First-principles data

Task: estimate the hybrid DFT (HSE06) result for In7GaP8 (space group F-43m).
Answer: computed band gap 1.41 eV

Task: estimate the r2SCAN+rVV10 result for KYNb₃Cl₁₃ (space group P3, No. 143).
Answer: energy of formation -1.96 eV/atom

Q: What does r2SCAN+rVV10 give for Sr₂CaO₃ (space group C2/m, No. 12)?
A: The bulk modulus is 103 GPa.

Task: estimate the r2SCAN+rVV10 result for CsAlMo₂O₈ (space group P3̄m1, No. 164).
Answer: shear modulus 30 GPa and Young's modulus 72 GPa

Q: What does DFT (r2SCAN) give for Sr₃Al₁₀Si₂ (space group I4/mmm, No. 139)?
A: The net moment is 0.00 μB/atom.

Task: estimate the r2SCAN+rVV10 result for the (110) surface plane of Cs₂Rb₂PdTe₂Cl₂ (space group Pbam, No. 55).
Answer: surface energy 0.33 J/m2

Q: What does r2SCAN+D4 give for LaBiOS₂ (space group Pmn2₁, No. 31)?
A: The energy of formation is -1.98 eV/atom.

Task: estimate the DFT (r2SCAN) result for ZrGa3 (space group Pm-3m).
Answer: bulk modulus 104 GPa

Task: estimate the r2SCAN, from the Fermi surface result for Ru₃Si (space group P4/mmm, No. 123).
Answer: mean plasma frequency 5.86 eV

Task: estimate the r2SCAN+D4 result for La₃As₂Cl₂ (space group R3̄m, No. 166).
Answer: volume 30.1 Å³/atom

Q: What does a learned potential, on a structure that the potential relaxed and DFT didn't give for Sc₄TaC₃SBr (space group R3m, No. 160)?
A: The volume by a learned potential, on a structure that it relaxed and DFT didn't is 14.53 Å³ per atom, the formation energy by a learned potential, on a structure that it relaxed and DFT didn't is -1.249 eV per atom and the energy above rivals by a learned potential, on a structure that it relaxed and DFT didn't is 28 meV per atom.

Q: What does DFT (r2SCAN) give for the (102) surface of KCu2Si2 (space group I4/mmm)?
A: The work function is 3.05 eV.

Q: What does DFT (r2SCAN) give for the (100) surface plane of CoIrP₄ (space group P2₁, No. 4) (spin-paired calculation)?
A: The surface energy is 1.28 J/m2.

Task: estimate the DFT (r2SCAN) result for Sr₂AuAs (space group I4₁/amd, No. 141) (spin-paired calculation).
Answer: density 5.72 g/cm³ and cohesive energy 3.52 eV/atom

Q: What does r2SCAN+rVV10 give for Cs₂S₄O₁₃ (space group C2/c, No. 15)?
A: The density is 3.11 g/cm³, the energy above competing phases is -1 meV/atom and the cohesive energy is 4.27 eV/atom.

Task: estimate the DFT (r2SCAN) result for Sc₄Ti₃N₇ (space group R3̄, No. 148).
Answer: energy of formation -2.08 eV/atom